| crystal | system | functional | remark | length of the Cl–Ga bond [Å] | chlorine–silicon bond distance to the surface [Å] | height above the topmost non-hydrogen atom of the adsorbate-free surface [Å] |
|---|---|---|---|---|---|---|
| clean Si(100)-p(2×2) with buckled dimers | Cl atom (bonded to Ga, and to Si of the surface; one of 2 alike) of intact adsorbed GaCl3, adsorption density 0.85 nm⁻² | r2SCAN+rVV10 | partly dissociated, with a bond stretched by over 18%; at best metastable, as a reacted form is lower | 2.59 | 2.27 | 1.4 |